- polar-face SiO2/4H-SiC interface model 4, Si atom (bonded to 4 O at 1.61 to 1.64 Å; 4.2 Å from the defect's centre; 2.5 Å into the amorphous SiO2 from the interface at the Si face (0001) of 4H-SiC) at a regular C-C bond with added F (charge +1; 0.2 Å into the 4H-SiC from the interface at the Si face (0001) of 4H-SiC) in a stack: HSE06 ΔSCF (remark: atoms' shifts narrowly missed their lab check; one small model of the interface; the passivant doesn't stay bonded at the defect; a bond of the stack has broken; the named bond stays whole, and another breaks; the frozen core made Si's shifts 12% too large in test molecules) Si 2p binding energy shift with respect to the same atom without the defect 0.29 eV
- non-crystalline In-Zn oxide of metal composition In:Zn = 2:1, Zn atom (neighbours O at 1.96, 1.96 and 2.00 Å; H at 1.71 Å; nearest metal Zn at 3.05 Å; 1.71 Å from the defect) at an O vacancy holding two H (charge 0; as two H on metals; the missing O was bonded to 2 In and 2 Zn; nearest metals Zn at 2.1 Å, In at 2.3 Å, In at 2.5 Å, In at 3.0 Å and Zn at 3.3 Å): r2SCAN ΔSCF (remark: not checked against measurements; a learned potential made the glass; includes a lasting rearrangement of the glass) Zn 2p chemical shift in binding energy, referenced to the average of all Zn sites in the defect-free film 0.21 eV
- *CH3CH2OH → *CH2CH2OH + *H on N(CH3)2*-precovered Mo(110), 4.5 N(CH3)2* nm⁻², 1.12 nm² cell: r2SCAN+rVV10//rev-vdW-DF2 (remark: not checked against measurements; the layer rearranges into a higher form than its reference, and a lower one may exist) reaction energy at infinite separation of the adsorbed species -0.33 eV
- reaction Ni(CH2CHCH2)(Cp)* → Ni(CH2CHCH2)* + (Cp)* on Si-terminated NiSi2(111) precovered with 5.2 CH3 per nm², 1.15 nm² cell: optB88-vdW//rev-vdW-DF2 (remark: the same calculation in rev-vdW-DF2 missed its lab check on clean surfaces' barriers; DFT didn't follow the whole path) activation energy from the adsorbed reactant 0.67 eV, transition-state energy relative to the gas-phase reactant -0.23 eV
- monoclinic HfO2 (P21/c), Mg on Hf's site next to Ti on Hf's site, net spin 0 μB at charge 0 and 1 μB at charge -1, in a metastable form at charge -1: r2SCAN meta-GGA (remark: one charge is never the lowest (negative U); the carrier moves to other atoms on the way, and a lower barrier may exist; one vibration describes it poorly; such barriers missed their lab check, and real ones can be far lower) classical electron-capture energy barrier from the crossing of the configuration-coordinate curves, initial charge 0 0.19 eV
- solid Cr(C10H15N)(CO)3 (C10H15N has SMILES CC(c1ccccc1)N(C)C), molecular crystal, space group P212121, 4 formula units per primitive cell: rev-vdW-DF2 (remark: this method missed its lab check on differences between like compounds; this functional's sublimation energies depend on the pseudopotentials) sublimation energy excluding zero-point and thermal contributions 116.4 kJ/mol, molar enthalpy of sublimation at T = 298 K 110.8 kJ/mol, E_coh (relative to isolated molecules at the in-crystal geometry) 120.9 kJ/mol, negative of the monomer deformation energy in the crystal (−E_def) -4.5 kJ/mol
- Al(N(CH3)2)F2* on Al-terminated NiAl(100): detailed balance with unit sticking on rev-vdW-DF2 (remark: this method missed its lab check on binding energies) log10 of the rate constant for desorption in s⁻¹ at 200 °C -13.8, log10 of the rate constant for desorption in s⁻¹ at 300 °C -8.2, log10 of the rate constant for desorption in s⁻¹ at 400 °C -4.3
- otherwise clean GaN(10-10), reaction H* + H* → H2(g) (recombinative desorption) at two bonded surface atoms (Sc-H and N-H), 1.32 nm² cell: HSE06-D3(BJ)//r2SCAN+rVV10 (remark: r2SCAN+rVV10 missed its lab check on barriers) forward reaction barrier, Ea,fwd 0.98 eV, Eb,rev referenced to the adsorbed products 0.23 eV, energetic span of the reaction path, desorption included (largest rise from any state to a later one) 1.04 eV
- α-cristobalite SiO2(101) at a hydroxyl coverage of 4.9 nm⁻² (one OH per silanol Si), reaction Si-O-H* + SiMe3(NMe2) → Si-O-SiMe3* + HNMe2 (next cycle's ligand exchange; following O-H* + SiCl4 → O-SiCl3* + HCl and then O-SiCl3* + H2O → O-SiCl2(OH)* + HCl and then O-SiCl2(OH)* + H2O → O-SiCl(OH)2* + HCl and then O-SiCl(OH)2* + H2O → O-Si(OH)3* + HCl; the grafted Si is bonded to one O of the surface), 1.63 nm² cell: r2SCAN+rVV10 (remark: so low a frequency is only rough) lower bound on the imaginary frequency of the transition state 119 cm-1
- excess boron atom in a-TiN, in one cell, at the highest saddle of the easiest endless path, with nearby atoms N 1.43, Ti 2.33, Ti 2.36, Ti 2.38, Ti 2.38, Ti 2.76, Ti 2.84 Å away: r2SCAN meta-GGA (remark: a learned potential made the glass; no mode is imaginary here, as the unstable one also moves the host) ω_min of the three B vibrational modes in the frozen-host approximation 323 cm-1, rigid-host ν_vib(B) for the middle of the three modes 377 cm-1, boron vibrational wavenumber in the fixed host (highest of three modes) 872 cm-1
- bare α-MoO3(010), recoil ejection of O from the surface, kick along the outward normal to the O atom, which has 2 O-Mo bonds to the surface and lies 1.95 Å below the highest atom, 1.29 nm² cell at 0 K, one trajectory after a recoil of 10.34 eV: r2SCAN molecular dynamics upward displacement of the O atom at 4.88 fs 0.54 Å, upward displacement of the O atom at 10.13 fs 1.07 Å, upward displacement of the O atom at 15.29 fs 1.51 Å, upward displacement of the O atom at 22.89 fs 2.04 Å, upward displacement of the O atom at 32.34 fs 2.57 Å, upward displacement of the O atom at 44.76 fs 3.08 Å
- reaction Rh(EtCp)(cod)* + O* → Rh(cyclo[CCH2CH2CHCHCH2CH2CH])(EtCp)* + OH* on Rh(211) precovered with 7.9 O per nm², 1.78 nm² cell, cod: 1,5-cyclooctadiene: harmonic transition-state theory on RPBE//rev-vdW-DF2 (remark: the layer rearranges into a higher form than its reference, and a lower one may exist; the barrier may be too high, as the path starts above the reactants' lowest state; the surface itself rearranges; may be too fast, as any rise to the separated fragments isn't counted) lg(kf/s⁻¹) at 200 °C, site-normalised, unit coverages -7.7, lg(kf/s⁻¹) at 300 °C, site-normalised, unit coverages -4.1, lg(kf/s⁻¹) at 400 °C, site-normalised, unit coverages -1.6
- cubic diamond (carbon), V(C)-Be(C) associate, charge -3, spin 1/2, about Cs symmetry, nucleus: C with 4 C at 1.49 to 1.55 Å, 1.49 Å from the atom with the most spin, mean of 2 alike: HSE06 hybrid DFT isotropic HFCC for ¹³C -11.6 MHz, dipolar ¹³C hyperfine coupling constant T (A∥ = a_iso + 2T) 0.78 MHz, Voronoi atomic spin population ρ -0.004 electrons, net s-electron spin within the atom's projector augmented-wave sphere -0.002 electrons, p contribution to the site's PAW-sphere spin magnetisation -0.008 electrons
- Ga2O3 in the amorphous phase, O atom (bonded to 3 Ga; 3.37 Å from the defect) at an O vacancy holding one H (charge -1; as H on metal; the missing O was bonded to 3 Ga; nearest metals Ga at 1.7 Å, Ga at 1.7 Å, Ga at 2.0 Å, Ga at 3.3 Å and Ga at 3.3 Å): r2SCAN meta-GGA (remark: not checked against measurements; a learned potential made the glass; metals trap two of the electrons; without the cell's charged background, about 0.2 eV higher per unit of positive charge; with the core hole its sign may differ) O 1s BE shift (initial state only) vs. mean O BE of the defect-free film 0.18 eV, O 1s binding energy shift in the initial-state approximation, relative to the same atom without the defect -0.01 eV
- 3C-SiC (F-43m), Ga on Si's site, net spin 1 μB at charge 0 and 0 μB at charge -1: HISS (remark: such values missed their lab check) classical (Franck-Condon) emission energy for radiative electron capture at charge 0 1.72 eV, vertical optical transition energy for hole ionization at q = 0 1.03 eV
- SiH3SiH2SiH2 adsorbed on (100)-oriented, Co/Si-terminated CoSi after prior adsorption of 3.4 CO per nm², 1.17 nm² cell: RPBE//rev-vdW-DF2 (remark: the same calculation in rev-vdW-DF2 missed its lab check on clean surfaces; an adsorbate has partly split; an adsorbed state may be short-lived) shift in adsorption energy vs. the clean surface (positive if weaker) 0.79 eV
- conversion of adsorbed CH3OH to adsorbed CH2OH plus adsorbed hydrogen on Ru(10-15) covered beforehand by 1.2 DMPD per nm², 1.69 nm² cell, dmpd: 2,4-dimethylpentadienyl: harmonic transition-state theory on rev-vdW-DF2 (remark: this method missed its lab check on clean surfaces' barriers) log10 of the rate constant of the forward reaction in s⁻¹ at 200 °C 7.8, log10 of the rate constant of the forward reaction in s⁻¹ at 300 °C 8.5, log10 of the rate constant of the forward reaction in s⁻¹ at 400 °C 9.0, base-10 logarithm of the per-site reverse rate constant in s⁻¹ at 300 °C and unit coverages 5.2
- the aqueous cleavage of the Si-N bond of Si(NH2)3-NH2 (a cluster model of silicon nitride) by water, 1 further explicit water, in pure water, an alternative to the lowest path found, associative path: r2SCAN-D4/SMD//B3LYP-D4 (remark: this method missed its lab check; ωB97M-V's Si-N barriers are far below those from measured etch rates) activation free energy at 25 °C (largest rise from the reactants or any earlier minimum) 80.2 kJ/mol
- transition state for the gas-phase silylation reaction MoF5 + SiHCl3 → Mo(SiCl3)F4 + HF, doublet path: ωB97X-V unsigned imaginary frequency νi 1000 cm-1, r_Mo–H (extra reactant–reactant bond) 1.95 Å, MBO(Mo–H) for the additional bond between reactants 1 and 2 0.20, r_Mo–Cl (extra reactant–reactant bond) 3.27 Å, MBO(Mo–Cl) for the additional bond between reactants 1 and 2 0.14, net charge of the first reactant fragment from Hirshfeld population analysis -0.14 e
- tetragonal SrTiO3 (I4/mcm), Ag on Ti's site, charge -2, spin 1/2, about Ci symmetry, nucleus: Sr with 12 O at 2.54 to 3.13 Å, 3.41 Å from the atom with the most spin, mean of 4 alike: HSE06 hybrid DFT (remark: some of the distortion may be the host's own) nuclear quadrupole coupling constant of ⁸⁷Sr -18.0 MHz, EFG asymmetry parameter η 0.88, Voronoi atomic spin population ρ -0.001 electrons, d-orbital spin population in the atom's PAW sphere -0.001 electrons
- β-Si3N4(0001) with 6.0 NH2 and 6.0 NH per nm², band of the antisymmetric N-H stretch of weakly hydrogen-bonded NH2 bonded to Si (one mode per cell) at the reacting site after the step N-H* + Hf(NEtMe)4 → N-Hf(NEtMe)3* + HNEtMe, 1.5 nm² cell: DFT (PBEsol) (remark: not checked against measurements; the product may have lower forms) per-cell infrared absorption intensity for light polarized normal to the surface 0.8 km/mol
- H2SO5-induced oxidation in water of the Ge–Si linkage in a GeH(SiH3)2–SiH3 cluster representing SiGe, 3 further explicit waters, etchant at 1 mol/L, its parts already together, one-step oxidation: PBE0-D3(BJ)/SMD//B3LYP-D4 (remark: this method missed its lab check; the change with temperature is unreliable; ωB97M-V's barriers for Ge and SiGe are far above those from measured etch rates) decadic logarithm of the Eyring–Polanyi rate per bond in s⁻¹ at 80 °C with the pre-formed etchant complex at 1 mol dm⁻³ -4.3, decadic logarithm of the Eyring–Polanyi rate per bond in s⁻¹ at 130 °C with the pre-formed etchant complex at 1 mol dm⁻³ -3.2
- an extra Sn atom in amorphous Ir45Ta55, relaxed from the largest voids, mean over sites: r2SCAN meta-GGA (remark: a learned potential made the glass) Bader charge of Sn at the saddle point of the lowest-barrier hop 0.05 e, volume of the Bader basin of Sn at the easiest hop's saddle 18.1 Å3, magnetic moment of Sn at the saddle point of the lowest-barrier hop 0 μ_B, nearest-neighbor distance of Sn at the saddle point of the lowest-barrier hop 2.56 Å
- interstitial C at the coincidence interface of Al-terminated θ-CuAl2(001) with Ta-terminated WC-type TaN(0001), most stable interstitial site, one solute atom per 1.08 nm², matched at 3:15 surface cells, rotated by 15°, TaN strained by 0.1% and -3.7%: r2SCAN meta-GGA (remark: not checked against measurements; an idealized interface, with no sites tried inside the TaN) E_segr vs interstitial solute in bulk CuAl2 (<0 = bound) -0.51 eV
- indium gallium zinc oxide (R3m), Rh(In), ordered model, neutral, 1e20 defects/cm³, averaged over directions: r2SCAN + T-matrix and Boltzmann transport (remark: this method missed its lab check; the real, disordered material conducts heat much less well) LTC at room temperature with a 20 nm boundary MFP 5.47 W/m-K, LTC at room temperature with a 100 nm boundary MFP 9.73 W/m-K, LTC at room temperature with a 1000 nm boundary MFP 16.4 W/m-K
- tetragonal (P42/nmc) HfO2 with Y on 3.12% of the cation sites and H on 1.56% of the anion sites, stress-free, one quasi-random Hf31YO63H cell: r2SCAN+rVV10 effective CN of Y 7.6, average bond length lav of Y 2.266 Å, effective CN of Hf 6.6, average bond length lav of Hf 2.137 Å, effective CN of O 3.3, average bond length lav of O 2.141 Å
- gas-phase fragmentation [Cr(CO)5(OH2)]⁻ (weakly associated fragments) → [Cr(CO)5]⁻ + H2O: ωB97M-V//ωB97X-D3(BJ) (remark: not checked against measurements) fragmentation energy at 0 K 0.29 eV
- reaction (Cp)* → cyclo[CCHCHCHCH]* + H* on Si/Ti-terminated C54-TiSi2(131) (axes a < b < c): rev-vdW-DF2 (remark: not checked against measurements) reaction energy at infinite separation of the adsorbed species 0.13 eV
- non-crystalline In-Ga oxide of metal composition In:Ga = 1:1, O atom (bonded to 2 In and 2 Ga at 1.86 to 2.44 Å), defect-free, quenched sample 7: LAK on r2SCAN geometries (remark: such values missed their lab check; a learned potential made the glass) C_Q(¹⁷O) -2.72 MHz
- gas-phase protolysis SiH(CH3)2(N(CH3)2) + H2 → SiH2(CH3)(N(CH3)2) + CH4: transition-state theory with Eckart tunneling on PBE0-D3(BJ)//ωB97X-D3(BJ) (remark: the same calculation in ωB97M-V missed its lab check on rates) log10(k∞/cm³ molecule⁻¹ s⁻¹) at 100 °C -47.2, log10(k∞/cm³ molecule⁻¹ s⁻¹) at 200 °C -40.1, log10(k∞/cm³ molecule⁻¹ s⁻¹) at 300 °C -35.4, log10(k∞/cm³ molecule⁻¹ s⁻¹) at 400 °C -32.0
- Si0.5Ge0.5(100)(2×1) surface with one chlorine atom bonded to each end of every dimer, surface Si atom (bonded to Cl, Si and 2 Ge, and to N of the adsorbate; 1.7 Å below the adsorbate-free surface's top heavy atom) beside intact adsorbed Hf(NMe2)4, coverage 0.82 per nm²: PBEsol ΔSCF on r2SCAN+rVV10 geometries (remark: its lab check passed, but had no case like this; one random arrangement of the alloy; at best metastable, as a reacted form is lower; less sure, as electrons probably drifted into a level that the hole pulls down) EB(Si 2p3/2) (adsorbate-free surface E_vac = 0, calibrated to one experimental line) 106.41 eV, silicon 2p3/2 core-electron binding energy shift (ΔCEBE) from the same level in the substrate 1.05 eV
- gaseous Si(SiH3)F2, name: difluoro(silyl)silicon: G0W0@ωB97X-D3(BJ)//ωB97X-D3(BJ) (remark: not checked against measurements) vertical ionization energy from occupied level 7 (counted from the HOMO, degenerate levels as one) 15.9 eV, vertical ionization energy from occupied level 8 (counted from the HOMO, degenerate levels as one) 16.5 eV, vertical ionization energy from occupied level 9 (counted from the HOMO, degenerate levels as one) 16.7 eV, vertical ionization energy from occupied level 10 (counted from the HOMO, degenerate levels as one) 17.5 eV, vertical ionization energy from occupied level 11 (counted from the HOMO, degenerate levels as one) 18.6 eV, vertical ionization energy from occupied level 12 (counted from the HOMO, degenerate levels as one) 19.4 eV